1. Mg in place of one Si atom in the top plane of the Si-terminated hexagonal MoSi2(10-11) surface: RPBE on rescaled rev-vdW-DF2 geometries (remark: the same calculation in rev-vdW-DF2 missed its lab check on pure metals) substitution energy (Mg taken from solid Mg, Si returned to solid Si) 0.28 eV, segregation energy (from the like site 4.5 Å deep, negative if this site is favored) -1.09 eV
2. substitutional P impurity at a lattice site 0.3 Å beneath the (10-11) surface of Ru: r2SCAN+rVV10 on rescaled rev-vdW-DF2 geometries (remark: the same calculation in rev-vdW-DF2 missed its lab check on pure metals) substitution energy (P taken from gaseous PH3 minus 3/2 H2, Ru returned to solid Ru) -1.68 eV, segregation energy (from the like site 4.4 Å deep, negative if this site is favored) -2.03 eV
3. Sn-substituted C54-TiSi2(131) (one Ti site, 0.6 Å below the Si/Ti-terminated surface), shortest axis a, longest axis c, tin relaxes out of the lattice site: rev-vdW-DF2 (remark: this method missed its lab check on pure metals) substitution energy (Sn taken from solid α-Sn, Ti returned to solid Ti) 2.33 eV, segregation energy (from the like site 4.6 Å deep, negative if this site is favored) -1.76 eV